crystal	symmetry	theory	bulk modulus [GPa]
1T-tin diselenide	-	r2SCAN+rVV10	33
NbMo₂Te₄Se₂	R3m	r2SCAN+rVV10	40
Ba3ZnSb2O9	P-3m1	r2SCAN	140
MgIrPtB	Amm2	r2SCAN	196
NbO₂I	Pnma	r2SCAN+rVV10	46
La3YGe2C	Immm	r2SCAN	64
Nb₅Si₃B	P6₃/mcm	r2SCAN	213
Ba3Pt2O9	R-3c	r2SCAN	85
LaY₅Al₆	Immm	r2SCAN	63
TbPd₂Ge	Pnma	r2SCAN	128
CaB₄O₆F₂	P1̄	r2SCAN	51
Sr₂Cu₄AlGe₃	P4̄m2	r2SCAN	79